cubic LiPb₂ReO₆ (Fm3̄m, #225) by DFT-PBEsol → ΔE_f -1.55 eV/atom
trigonal CuZnO₂ (P3m1, #156) by RPBE → ΔE_f -0.84 eV/atom
orthorhombic TiNbGe₄ (F222, #22) by PET-MAD-S 1.6 (machine-learned potential) → ΔE_f -0.37 eV/atom
NbMo3S4Se4 (Pm) by DFT (LDA) → ΔE_f -0.98 eV/atom
HgBe4SSe4 (Imm2) by PBE+SOC (remark: doubtful: it includes the strain energy of another functional's geometry) → ΔE_f -0.65 eV/atom
GaSbBN3 (P3m1) by DFT-PBE → ΔE_f 0.22 eV/atom
cubic Cr₃Si (Fm3̄m, #225) by DFT-r2SCAN (remark: doubtful) → ΔE_f -0.12 eV/atom [experiment: Cr3Si (Pm-3n): formation enthalpy -33.7 kcal/mol (298 K)]
rhombohedral LuYPCl (R3m, #160) by DFT-PBE (remark: doubtful: it includes the strain energy of another functional's geometry) → ΔE_f -1.50 eV/atom
CaF2-type Si₂Ni by RPBE → ΔE_f -0.29 eV/atom [experiment: formation enthalpy -20.7 kcal/mol (CaF2 type)]
monoclinic NiZn₂O₃ (Cm, #8) by DFT-PBEsol (remark: not the ground state) → ΔE_f -1.09 eV/atom
Ge3P4 (P63/m) by DFT-r2SCAN → ΔE_f 0.26 eV/atom
Ag2Hg2Cl3Br (Pmm2) by DFT-PBE → ΔE_f -0.39 eV/atom
orthorhombic WMo₃S₈ (Pmm2, #25) by vdW-DF-C09 (remark: doubtful: it includes the strain energy of another functional's geometry) → ΔE_f -1.26 eV/atom
monoclinic BiSbSe₃ (C2/m, #12) by DFT (LDA) → ΔE_f -0.29 eV/atom
orthorhombic Ga₂SbP₂As (Imm2, #44) by DFT-PBEsol → ΔE_f -0.07 eV/atom
cubic ReFe₂Si (Fm3̄m, #225) by SevenNet-0 (machine-learned potential) → ΔE_f -0.29 eV/atom
trigonal NaLiCu₂Te₂ (P3̄m1, #164) by LAK (remark: doubtful: it includes the strain energy of another functional's geometry) → ΔE_f -0.55 eV/atom
GeAs2S2Te2 (R3m) by rev-vdW-DF2 → ΔE_f -0.01 eV/atom
hexagonal Eu₁₀RuHg₃ (P6₃/mmc, #194) by PBE+U → ΔE_f -0.22 eV/atom
monoclinic RbNaH₂O₂ (Pm, #6) by DFT (LDA) (remark: doubtful: it includes the strain energy of another functional's geometry) → ΔE_f -1.43 eV/atom
hexagonal W₃MoSe₈ (P6̄m2, #187) by rVV10 → ΔE_f -0.49 eV/atom
tetragonal Pb₂CuCdO₄ (P4/mmm, #123) by DFT (LDA) → ΔE_f -0.84 eV/atom
tetragonal VTa₂MoSi₈ (P4/mmm, #123) by PET-OMat-S (machine-learned potential) → ΔE_f -0.41 eV/atom
monoclinic In₃Al₂As₅ (Cm, #8) by MACE-MPA-0+D3(BJ) (machine-learned potential) → ΔE_f -0.26 eV/atom
orthorhombic InGaS₂ (I222, #23) by DFT (LDA) → ΔE_f -0.59 eV/atom
orthorhombic Nb₂O₅ (Pmmn, #59) by SevenNet-0+D3(BJ) (machine-learned potential) → ΔE_f -2.53 eV/atom [experiment: Nb2O5 (phase not stated): formation enthalpy -462.96 kcal/mol (298 K)]
orthorhombic CuBiPCl (Pmn2₁, #31) by DFT-PBEsol → ΔE_f -0.23 eV/atom
orthorhombic CdBe₃S₂Te₂ (Cmm2, #35) by DFT-PBEsol → ΔE_f -0.52 eV/atom
orthorhombic ZrNbSi₂ (Pmmm, #47) by optB88-vdW (remark: doubtful: it includes the strain energy of another functional's geometry) → ΔE_f -0.34 eV/atom
YAuTi2O6 (Pmn21) by SevenNet-0 (machine-learned potential) → ΔE_f -2.60 eV/atom
rhombohedral Ga₇CCl₁₂ (R3̄, #148) by r2SCAN+D4 (remark: doubtful: it includes the strain energy of another functional's geometry) → ΔE_f -0.78 eV/atom
tetragonal Pb₂TiRuO₆ (P4/mmm, #123) by rVV10 → ΔE_f -1.82 eV/atom